First-principles data

Calculations on Al on Hf's site next to interstitial Cu in monoclinic HfO2 (P21/c) (charge -1, spin 1/2, about C1 symmetry, nucleus: Hf with 7 O at 2.08 to 2.28 Å and 1 Cu at 2.60 Å, 2.6 Å from the atom with the most spin) with hybrid DFT (HSE06) (remark: this charge is never the stable one) yield a net spin on the atom (in its Voronoi cell) of 0.158 electrons, a net s spin on the atom (in its PAW sphere) of 0.002 electrons, a net p spin on the atom (in its PAW sphere) of 0.004 electrons and a net d spin on the atom (in its PAW sphere) of 0.139 electrons.

Calculations on the F_{O}-V_{Zn} complex in zinc oxide ZnO (net spin 2 μB at charge +1 and 1 μB at charge 0) with DD-r2SCAN yield a mass-weighted displacement ΔQ between the charge states (+1/0) of 2.74 amu^½ Å and a largest displacement of an atom between the charge states (+1/0) of 0.17 Å.

With hybrid DFT (HSE06), we obtain for the Bi_{Zn} defect in zinc-blende ZnS (F-43m) (remark: a further charge may be stable) a lowest stable charge of -1 e.

Calculations on a surface O atom (bonded to 2 Ga, and to Mo of the adsorbate; 0.2 Å below the adsorbate-free surface's top heavy atom) beside reacted MoF6 (split into F4Mo (on Ga and O) and 2 × F (on Ga)) on pristine (010) facet of β-phase Ga2O3 (coverage 0.73 per nm²) with r2SCAN on r2SCAN+rVV10 geometries (remark: the surface is metastable, as it has a lower form; other products may be lower) yield a Bader charge of O (ground state) of -1.05 e.

Calculations on the Si-terminated ZrSi2(021) surface with one Si atom at 5.6 Å depth replaced by Hf (axes c < a < b, Hf relaxes off the site) with rev-vdW-DF2 yield a height of Hf above the clean surface's top atoms of -5.92 Å, a displacement of Hf from the lattice site of 0.94 Å, a distance from Hf to the nearest Si of 2.79 Å, a distance from Hf to the nearest Zr of 2.82 Å, a Bader charge of Hf of 0.79 e and a largest displacement of a host atom of 0.43 Å.

With DFT (r2SCAN), we obtain for the C_{i} defect in gallium phosphide GaP (charge +1, 1 unpaired electron) a distance from C to P (the 2 nearest P) of 1.77 Å, a stretching force constant between C and P (the 2 nearest P) of 15.5 eV/Å², a distance from C to Ga (the nearest Ga) of 1.91 Å and a stretching force constant between C and Ga (the nearest Ga) of 15.8 eV/Å².

Calculations on the breaking of the Si-N bond by HF2⁻(aq) in SiN_x modeled as the cluster Si(NH2)2(OH)-NHSiH3 (4 further explicit waters, etchant at 1 mol/L, associative path) with ωB97M-V/C-PCM//B3LYP-D4 (remark: this method missed its lab check; in ωB97M-V/SMD it lies below a neighboring minimum, so is no barrier from that side) yield a Gibbs energy of the third transition state relative to the separated reactants (H transfer, 25 °C) of 38.1 kJ/mol and a Gibbs energy of the fourth transition state relative to the separated reactants (Si-N breaks, 25 °C) of 12.0 kJ/mol.

Calculations on solid Al2(C11H23NO3)2(Me)2 (C11H23NO3 has SMILES COCCN(CC(C)(C)[O-])CC(C)(C)[O-]) (molecular crystal, space group P-1, 1 formula unit per primitive cell) with rev-vdW-DF2 (remark: this method missed its lab check on differences between like compounds; melting and decomposition are ignored; this method overstates metal-organics' vapor pressures, on average over tenfold; this functional's sublimation energies depend on the pseudopotentials) yield a log10 of the vapor pressure in Pa (25 °C) of -11.9, a log10 of the vapor pressure in Pa (200 °C) of 0.1, a log10 of the vapor pressure in Pa (250 °C) of 2.0, a log10 of the vapor pressure in Pa (300 °C) of 3.6 and a sublimation temperature at a vapor pressure of 1 Torr of 526 K.

Calculations on the aqueous-phase hydrolysis of the Hf-O linkage by H3O⁺ in the Hf(OH)3-OHf(OH)3 cluster representing HfO2 (2 further explicit waters, etchant at 1 mol/L, hydrolysis) with ωB97M-V/C-PCM//B3LYP-D4 (remark: this method missed its lab check; the metal has fewer neighbors than in many solids, so may react far more easily than its film; the metal may hold too few waters; ωB97M-V's barriers on metals are below measured ones; forms with a further bridge, which can be much lower, were left out) yield a Gibbs energy barrier at 25 °C (largest rise from the reactants or any minimum reached first) of 62.1 kJ/mol and a log10 of the Eyring rate per bond in s⁻¹ (25 °C, 1 mol/L of etchant) of 1.9.

With DFT (r2SCAN), we obtain for a Si dangling bond back-bonded to three Si atoms near the SiO2/Si(001) interface (0.7 Å into the Si from interface 2, total charge 0, reaction: Si-F + H2O → Si-OH + HF) (remark: one path at one site in one model; only H's modes are counted, with one too many at the saddle; not checked against measurements) a zero-point correction to the forward barrier (with hydrogen) of -0.100 eV, a zero-point correction to the forward barrier (with deuterium) of -0.071 eV, a zero-point correction to the reverse barrier (with hydrogen) of -0.078 eV, a zero-point correction to the reverse barrier (with deuterium) of -0.055 eV, a zero-point correction to the reaction energy (with hydrogen) of -0.022 eV and a zero-point correction to the reaction energy (with deuterium) of -0.016 eV.

Calculations on an unsupported w-GaN(0001) film (P6_3mc, 6 cation layers) (2×2 cell, with 4 × (OH⁻ added on the positive face and H⁺ added on the negative face) per 35 Å² cell) with r2SCAN+rVV10 (remark: not checked against measurements; the relaxation didn't fully converge) yield a mean bond length of NH bound to 3 cations (at the polarization's positive face) of 2.01 Å and a mean Bader charge of NH bound to 3 cations (at the polarization's positive face) of -1.03 e.

With DFT (r2SCAN), we obtain for a Ga atom (bonded to 4 O; 3.88 Å from the defect) at an O vacancy holding one H (charge -1; as H on metal; the missing O was bonded to 4 Zn; nearest metals Zn at 1.6 Å, Zn at 1.7 Å, Zn at 1.7 Å, Zn at 2.2 Å and Zn at 3.5 Å) in amorphous ternary oxide containing gallium and zinc in a mole ratio of 1 to 5 (remark: not checked against measurements; a learned potential made the glass; metals trap two of the electrons, and in HSE06 such forms are almost never as stable as charge +1; without the cell's charged background, about 0.2 eV higher per unit of positive charge; with the core hole its sign may differ) an initial-state Ga 1s binding-energy shift (relative to its element's mean in the defect-free film) of 0.11 eV and an initial-state Ga 1s binding-energy shift (relative to the same atom without the defect) of -0.02 eV.